Calculated properties

When interstitial Ca in CaBi2O4 [C2/c] (in the growth that favours it most) is calculated with r²SCAN with HSE06 band edges (remark: further charges may be stable), the formation energy with the Fermi level at midgap is 1.71 eV.
When interstitial Cl (Cl_i) diffusion in rutile germanium(IV) oxide [P42/mnm] (1- charge state) is calculated with r2SCAN (remark: In r2SCAN a form with the displaced host atom further from the guest, or the host further rearranged, lies up to 0.3 eV below the lowest compact form), the migration barrier along [0 0 1] is 0.25 eV and the upper bound to the energy barrier for migration in three dimensions is 0.47 eV.
We ran r²SCAN with HSE06 band edges on an O self-interstitial (O_i) in MgAl2O4 (magnesium aluminium oxide) [Cmcm] (remark: further charges may be stable) and found that its ZPL position for hole capture by a center of charge -1 is 4.27 eV, its d_FC (hole capture, initial charge state -1) is 2.59 eV, its mean phonon energy of the q → q + 1 hole-capture transition with q = -1 is 65 meV, its S (Huang–Rhys, lower bound) for h⁺ capture at q = -1 is 39.9, its classical barrier for nonradiative hole capture in charge state -1 is 0.27 eV and its luminescence band maximum for radiative capture of a hole by the defect with charge -1 is 1.67 eV.
When C7H4O2SZn [C2/c] is calculated with r²SCAN+rVV10, the computed 1L band gap is 3.03 eV.
We ran r²SCAN with HSE06 band edges on a N-for-O substitution (NO) in beta-zinc(II) oxalate (4e site at (0.2, 0.2, 0.82), most favorable growth conditions for the defect) (remark: further charges may be stable) and found that its formation energy with the Fermi level at midgap is 2.46 eV.
When a F-for-O substitution (FO) in inverse spinel dizinc stannate [Imma] (Wyckoff position 8h (0, 0.02, 0.23)) is calculated with r²SCAN with HSE06 band edges, the (0/+) defect level above the top of the valence band is 2.79 eV and the donor ionization energy (0/+) is 0.03 eV.
When the (100) face of cubic titanium diphosphate [Pa-3] (outermost layer O, subsurface P, from the bulk band edges) is calculated with r2SCAN, the ionization potential (IP) is 10.1 eV.
When a Co-for-Hg substitution (CoHg) in cinnabar-type mercury(II) selenide is calculated with r²SCAN+rVV10 with HSE06 band edges (remark: further charges may be stable), the (0/+) defect level above the top of the valence band is 0.15 eV, the donor ionization energy (0/+) is 1.28 eV, the acceptor ionization energy (−/0) is 1.38 eV and the (−/0) defect level below the bottom of the conduction band is 0.04 eV.
We ran r²SCAN+U on the neutral Ni vacancy (VNi) in Ba3NiNb2O9 (barium nickel niobate) [P-3m1] (Ni-rich growth conditions) and found that its formation energy E_f is 5.8 eV.
We ran r2SCAN on As on Si's site next to a vacancy of O in α-quartz SiO2 [P3221] (remark: the host may rearrange around As_Si–v_O(+1)) and found that its (0/+) defect level above the top of the valence band is 4.02 eV.
We ran r2SCAN on the (100) face of K2SnCl4·H2O [Pnma] (outermost layer 2 Cl, subsurface H, Sn, HO and 2 K) and found that its perpendicular relaxation of the outermost chlorine atoms away from the slab's central plane is -0.03 Å.
We ran DD-RSH-CAM on interstitial Sn in Ba4Sn3O10 [I4/mmm] (remark: further charges may be stable) and found that its (2+/4+) defect level above the top of the valence band is 2.76 eV, its (2+/4+) defect level below the bottom of the conduction band is 1.65 eV, its (−/2+) defect level above the top of the valence band is 4.20 eV and its (−/2+) defect level below the bottom of the conduction band is 0.21 eV.